When a freestanding sheet of GeBrI (P3m1) (2 ML) is calculated with LDA+SOC (remark: doubtful), the valence band maximum below the vacuum level is 5.68 eV.
We ran PBEsol on a (1 1 0)-oriented surface of zircon ThGeO<sub>4</sub> (12.8 Å thick film) and found that its computed bandgap is 3.46 eV.